First-principles data

formula  case  method  remark  orders of magnitude by which uptake on Mo(110) is faster than on SiO<sub>2</sub> at 250 °C  orders of magnitude by which uptake on Mo(110) is faster than on SiO<sub>2</sub> at 400 °C
bare Mo(110) versus amorphous SiO2 with 4.1 OH per nm²  initial uptake of MoCl5 after the inhibitor pyridine (100 Pa; a layer with a one-molecule gap in each cell wherever it stays), precursor at 10 Pa  transition-state theory on rev-vdW-DF2//r2SCAN+rVV10 (no better than guessing on published processes)  this method missed its lab check on sticking probabilities; first steps on ideal surfaces, not a film's selectivity; one patch of a glass that a learned potential made; the slab has a lower form; this approach missed its lab check on selectivity; uptake on Mo(110) may be too high; uptake on SiO2 may be too low  2.0  2.4